Calculated properties

| compound | case | theory | remark | result |
|---|---|---|---|---|
| Cr adatom on a free-standing 1T-HfS<sub>2</sub> monolayer with a nearest-neighbour S divacancy across the layer, one vacancy in the top and one in the bottom face | - | HSE06+rVV10 on r²SCAN+rVV10 geometries | not checked against measurements | ΔE‡ for passage through the sheet, relative to the landing site 1.73 eV |
| solution-phase Si-Si bond oxidation of SiH<sub>2</sub>(OH)-Si(OH)<sub>3</sub> (Si cluster model, oxidizer: H<sub>2</sub>O<sub>2</sub>, solvent: water) | 3 further explicit waters, etchant at 1 mol/L, multistep oxidation | r²SCAN-D4/SMD//B3LYP-D4 | this method missed its lab check | complexation free energy at 25 °C (reactant complex minus separated reactants) 5.1 kJ/mol; G(adduct intermediate) − G(separated reactants) at 25 °C 60.5 kJ/mol; ΔG(25 °C) for separated reactants → TS2 (Si–Si and O–O cleavage with Si–O formation and H transfer) 47.7 kJ/mol; G(product complex) − G(separated reactants) at 25 °C -575.9 kJ/mol |
| the aqueous cleavage of the Si-H bond of Si(SiH3)3-H (a cluster model of silicon) by HCl | 3 further explicit waters, etchant at 1 mol/L, its parts already together, direct path with no adduct | DLPNO-CCSD(T)/CBS//B3LYP-D4 plus ωB97M-V/SMD solvation | this method missed its lab check; the change with temperature is unreliable | log10 of the Eyring rate constant per bond (s⁻¹) at 80 °C and 1 M preassociated etchant -4.1 |
| Zn(C<sub>2</sub>H<sub>5</sub>)Cl* → Zn(C<sub>2</sub>H<sub>5</sub>)* + Cl* on Ir(111) | - | RPBE//rev-vdW-DF2 | a bond is so stretched that an adsorbate may be little more than its pieces | activation energy from the adsorbed reactant 0.01 eV |
| H interstitial in amorphous In-Ga-Zn-O (In:Ga:Zn = 10:1:1) | 177-atom sample no. 4, Fermi level at the conduction band minimum, against ½H2 | HSE06 (relaxed in HSE06) | a learned potential made the glass; the activation energy is too high, to judge by measurements | combined formation (lowest) and long-range migration energy, E<sub>f</sub> + E<sub>b</sub>, in the +1 charge state -0.09 eV |
| beta-Si<sub>3</sub>N<sub>4</sub> | B incorporated on the Si sublattice, net spin 1 μB at charge 0 and 0 μB at charge -1 | DFT (r2SCAN) | from an extrapolated curve; such barriers missed their lab check, and real ones can be far lower | classical hole-capture energy barrier from the crossing of the configuration-coordinate curves, initial charge -1 0.03 eV; activation barrier for capture of a hole at charge -1, Marcus model 0.04 eV |
| bare Cu(111) slab | dicarbonyl(cyclopentadienyl)(ethyl)ruthenium adsorbed, 0.88 nm² cell | transition-state theory on optB88-vdW//r²SCAN+rVV10 | not checked against measurements | activation energy of non-dissociative desorption at 250 °C (Arrhenius) 0.74 eV; log10(k<sub>des</sub>/s⁻¹) for molecular desorption at 150 °C 8.4; log10(k<sub>des</sub>/s⁻¹) for molecular desorption at 250 °C 10.1; log10(k<sub>des</sub>/s⁻¹) for molecular desorption at 350 °C 11.2; log10(k<sub>des</sub>/s⁻¹) for molecular desorption at 450 °C 12.0 |
| wurtzite GaN | B incorporated on the Ga sublattice paired with F in an interstitial position, charge -1, atom: B with 1 F at 1.37 Å and 3 N at 1.63 Å, part of the defect | PBEsol ΔSCF on r²SCAN geometries | such values missed their lab check, which had only other elements | ΔE<sub>B</sub>(B 1s) relative to B_Ga (q = 0) -0.17 eV |
| gas-phase reaction [Al(SiH3)3]2 → 2 Al(SiH3)3 | - | r²SCAN-D4//PBE0-D3(BJ) | not checked against measurements | dissociation enthalpy at 298 K 132.4 kJ/mol |
| bare Ge(100), with buckled dimers (p(2×2)) | etch step CF4(g) → CF3 (on 1 Ge) + F (on 1 Ge) (CF4 breaking its C-F bond), 1.28 nm² cell | r²SCAN+rVV10 | not checked against measurements | activation energy from the adsorbed state 1.59 eV; TS energy relative to separated reactants 1.37 eV; reverse barrier 2.82 eV; maximum energy climb along the reaction path, from any state to a later one 1.59 eV |
| non-crystalline In–Ga–Zn oxide with [In]:[Ga]:[Zn] = 1:1:2 | O atom (bonded to 2 In and 2 Zn; 3.39 Å from the defect) at interstitial H (charge +1; as a hydroxyl; nearest metals Zn at 2.5 Å, Zn at 2.6 Å, Zn at 2.6 Å, Zn at 2.9 Å and Zn at 3.0 Å) | DFT (r2SCAN) | such values missed their lab check; a learned potential made the glass; includes a lasting rearrangement of the glass | NQCC C_Q for ¹⁷O -1.58 MHz; η (EFG) 0.85 |
| 5-atom Ti cluster on bare β-Mo<sub>2</sub>N(001) | lowest form found, unreacted with the surface | r²SCAN+rVV10 | this method missed its lab check; rests on an intact structure that is metastable against reacting with the surface; the slab's magnetism may be an artefact | island binding energy per atom with respect to well-separated adatoms (> 0 if bound) 0.68 eV; adatom detachment energy (one atom, final state an isolated adatom) 0.59 eV; formation energy per atom relative to the bulk metal 0.11 eV; binding energy per atom relative to free atoms (positive = bound) 4.76 eV; ΔE of fission into supported clusters of size 3 and 2 1.09 eV |